First-principles data

Compound & Space group & System & Method & Mean NN distance [angstrom] & Separation of the film's two opposite outermost atomic planes [angstrom] & Separation of the closest pair of atoms [angstrom] \\
\hline
(11-20)-oriented Au1 Co1 O2 surface & R-3m & 10.0 Å slab & DFT-r2SCAN & 1.932 & 8.655 & 1.840 \\
NiCu5 & C2/m & (100) surface, 7.5 Å film & DFT-r2SCAN & 2.443 & 6.131 & 2.429 \\
(110)-oriented Mo2 Nb1 surface & I4/mmm & 6.7 Å slab & DFT-r2SCAN & 2.684 & 4.580 & 2.637 \\
(100)-oriented Ca2 In1 Pt2 surface & C2/c & 4.8 Å slab & DFT-r2SCAN & 2.715 & 2.975 & 2.667 \\
(100)-oriented Fe4 Pd2 Pt3 surface & C2/m & 8.0 Å slab & DFT-r2SCAN & 2.542 & 6.643 & 2.514 \\
(100)-oriented Pt1 Rh1 W1 surface & Imm2 & 6.8 Å slab & DFT-r2SCAN & 2.593 & 5.392 & 2.533 \\
(0001)-oriented B1 Pt4 surface & R-3m & 15.8 Å slab & DFT-r2SCAN & 2.280 & 13.55 & 2.146 \\
(11-20)-oriented Ni1 Pd1 Sr1 Zn1 surface & R3m & 6.4 Å slab & DFT-r2SCAN & 2.560 & 4.474 & 2.395 \\